| Formula | System | Method | Remark | Onset of the O K-edge absorption (where the cross-section reaches 0.25 Mb) [eV] | Centroid of the O K-edge absorption (over 528 to 548 eV) [eV] | Peak energy of the O K-edge absorption (the only peak) [eV] |
|---|---|---|---|---|---|---|
| amorphous form of InGaZnO₄ | mean spectrum of 8 random O atoms, defect-free, quenched sample 6, 1 eV broadening, energy scale calibrated to ZnO's measured peak | r2SCAN with a full core hole | such values missed their lab check; a learned potential made the glass | 532.19 | 538.57 | 535.0 |